DFT results

| Compound | Case | Theory | Remark | Formation energy (charge -1) [eV] |
|---|---|---|---|---|
| H interstitial (H_i) near the interface, m-HfO2(001) on a-SiO2 | 0.5 Å into the amorphous SiO2 from interface 1, bonded to 1 O at charge +1, bonded to 2 Hf at charge -1, Fermi level at the VBM of monoclinic HfO2, against H2 molecules | HSE06 | one site in one model; its depth differs with its charge; not checked against measurements | 4.81 |